First-principles data

Task: estimate the r2SCAN+rVV10 with HSE06 band edges result for LaOCl on MoS2.
Answer: conduction-band offset (LaOCl minus MoS$_{2}$) 2.00 eV

Q: What does r2SCAN+rVV10 with HSE06 band edges give for the 2D heterostructure HfNBr/Mo$_{x}$W$_{1-x}$Se$_{2}$ (x = 0.5)?
A: The conduction-band offset (HfNBr minus Mo$_{0.5}$W$_{0.5}$Se$_{2}$) is -0.356 eV.

Q: What does r2SCAN+rVV10 with HSE06 band edges give for the 2D heterostructure phosphorene/SiH?
A: The conduction-band offset (phosphorene minus SiH) is -1.22 eV.

Task: estimate the r2SCAN+rVV10 with HSE06 band edges result for the 2D heterostructure HfSSe/In2Se3-tet.
Answer: conduction-band offset (HfSSe minus In$_{2}$Se$_{3}$-tet) -0.761 eV

Task: estimate the r2SCAN+rVV10 with HSE06 band edges result for the 2D heterostructure ZnPS$_{3}$/SnSe$_{2}$.
Answer: conduction-band offset (ZnPS$_{3}$ minus SnSe$_{2}$) 1.70 eV

Q: What does r2SCAN+rVV10 with HSE06 band edges give for the 2D heterostructure MoSeS/ZrSeS?
A: The conduction-band offset (MoSeS minus ZrSeS) is 0.501 eV.

Task: estimate the r2SCAN+rVV10 with HSE06 band edges result for PtO2 on HfS3.
Answer: conduction-band offset (PtO$_{2}$ minus HfS$_{3}$) -0.0862 eV

Task: estimate the r2SCAN+rVV10 with HSE06 band edges result for the 2D heterostructure TiNBr/SnS$_{2}$.
Answer: conduction-band offset (TiNBr minus SnS$_{2}$) -0.422 eV